[rev-vdW-DF2] ScHO2 (Cmc21), N substituting for O (3-fold site), 6.25% N: net spin magnetic moment per cell = 0.999 Bohr magnetons
[r2SCAN] trigonal TiSiC2 (P3m1, #156), In dopant on a Ti site (site 2 of 3), 1 out of 9 (remark: doubtful): net spin magnetic moment per cell = 0.348 Bohr magnetons, maximum local spin moment = 0.017 Bohr magnetons
[PBE] tetragonal BVS4 (I-4, #82), Mo dopant on a vanadium site, 1 out of 5 (remark: doubtful: the moment doesn't fit the electron count, so bands are partly filled on this k-mesh): net spin magnetic moment per cell = 0.556 Bohr magnetons, maximum local spin moment = 0.329 Bohr magnetons
[LDA] tetragonal PbCdPF (P4/nmm, #129), neutral Pb-on-P antisite, supercell of 32 atoms (remark: doubtful): net spin magnetic moment per cell = 0.169 Bohr magnetons, maximum local spin moment = 0.047 Bohr magnetons
[PBEsol] monoclinic In2GaAl2As5 (Cm, #8), Pb dopant on an In site (site 2 of 2), 1 out of 6 (remark: doubtful): net spin magnetic moment per cell = 0.263 Bohr magnetons, maximum local spin moment = 0.028 Bohr magnetons
[vdW-DF-cx] orthorhombic HfTiS4 (Cmmm, #65), vanadium dopant on a Hf site, 1 out of 4 (remark: doubtful: the moment doesn't fit the electron count, so bands are partly filled on this k-mesh): net spin magnetic moment per cell = 0.620 Bohr magnetons, maximum local spin moment = 0.561 Bohr magnetons
[PBE+D3(BJ)] hexagonal W2S3Se (P-6m2, #187), Ta dopant on a W site (site 3 of 3), with 25% tantalum (remark: doubtful): net spin magnetic moment per cell = 0.138 Bohr magnetons, maximum local spin moment = 0.063 Bohr magnetons
[r²SCAN+rVV10] rhombohedral Ga4Al3As7 (R3m, #160), Sn dopant on an Al site (site 2 of 3), 1 out of 9 (remark: doubtful): net spin magnetic moment per cell = 0.355 Bohr magnetons, maximum local spin moment = 0.052 Bohr magnetons
[PBEsol] hexagonal RbLiO (P6_3/mmc, #194), Ni dopant on a Li site, 1 out of 8: net spin magnetic moment per cell = 1.042 Bohr magnetons, maximum local spin moment = 0.890 Bohr magnetons
[LAK] monoclinic LiGeTaO5 (C2/c, #15), neutral Ta-on-Ge antisite, supercell of 32 atoms: net spin magnetic moment per cell = 1 Bohr magnetons, maximum local spin moment = 0.334 Bohr magnetons
[r²SCAN+D3(BJ)-ATM] tetragonal Mg2GaVP4 (I-4, #82), neutral vanadium-on-Mg antisite (site 1 of 2), supercell of 32 atoms: net spin magnetic moment per cell = 3 Bohr magnetons, maximum local spin moment = 1.584 Bohr magnetons
[r2SCAN] InGa2N3 (P3m1), Mn substituting for Ga (site 1 of 4), 1 in 12: net spin magnetic moment per cell = 4 Bohr magnetons, maximum local spin moment = 3.624 Bohr magnetons
[PBE] rhombohedral ZnIn2GeO6 (R-3, #148), neutral In-on-Ge antisite, supercell of 40 atoms (remark: doubtful): net spin magnetic moment per cell = 0.397 Bohr magnetons, maximum local spin moment = 0.025 Bohr magnetons
[r2SCAN] trigonal InAlN2 (P3m1, #156), neutral vacant In site, supercell of 36 atoms: net spin magnetic moment per cell = 3.001 Bohr magnetons, maximum local spin moment = 0.528 Bohr magnetons
[mBJ] InAlPSb (R3m), neutral P vacancy, 28-atom cell (remark: doubtful): net spin magnetic moment per cell = 0.250 Bohr magnetons, maximum local spin moment = 0.025 Bohr magnetons
[PBE] Si2CO6 (C2), Al substituting for C, 1 in 4 (remark: doubtful: the run may have ended in a false, metastable or unconverged electronic or spin state): net spin magnetic moment per cell = 0.000 Bohr magnetons, maximum local spin moment = 0.000 Bohr magnetons
[PBE] trigonal In2GaP3 (P3m1, #156), neutral vacant P site (next to 1 Ga and 3 In), in-plane biaxial strain of +0.5%, (0001) orientation (pseudocubic {111}), 24-atom simulation cell (remark: doubtful): net spin magnetic moment per cell = 0.398 Bohr magnetons, maximum local spin moment = 0.086 Bohr magnetons
[vdW-DF] trigonal Mo2SeTe3 (P3m1, #156), neutral vacant Te site (site 2 of 3), supercell of 24 atoms: net spin magnetic moment per cell = 0.065 Bohr magnetons, maximum local spin moment = 0.023 Bohr magnetons
[r2SCAN] tetragonal Na3Cl2Br (I4/mmm, #139), neutral vacant Cl site, supercell of 30 atoms: net spin magnetic moment per cell = 1.001 Bohr magnetons, maximum local spin moment = 0.015 Bohr magnetons
[PBEsol] Ruddlesden–Popper Sr4Ti3O10, N dopant on an O site (site 1 of 4), with 5% nitrogen (remark: doubtful): net spin magnetic moment per cell = 1 Bohr magnetons, maximum local spin moment = 0.470 Bohr magnetons
[r²SCAN+rVV10] rhombohedral GaAl3O6 (R3, #146), Pb dopant on an Al site (site 2 of 3), 1 out of 12: net spin magnetic moment per cell = 1 Bohr magnetons, maximum local spin moment = 0.248 Bohr magnetons
[r2SCAN] Ruddlesden–Popper K2NiF4, Mg dopant on a Ni site, 1 out of 4: net spin magnetic moment per cell = 2 Bohr magnetons, maximum local spin moment = 1.744 Bohr magnetons
[r²SCAN+D3(BJ)] rhombohedral Bi2TeI (R-3m, #166), Cl dopant on a Te site, with 12.5% chlorine (remark: doubtful: the moment doesn't fit the electron count, so bands are partly filled on this k-mesh): net spin magnetic moment per cell = 0.778 Bohr magnetons, maximum local spin moment = 0.085 Bohr magnetons
[PBE] cubic ScAl3N4 (Pm-3m, #221), neutral vacant Al site, supercell of 32 atoms (remark: doubtful): net spin magnetic moment per cell = 0.195 Bohr magnetons, maximum local spin moment = 0.041 Bohr magnetons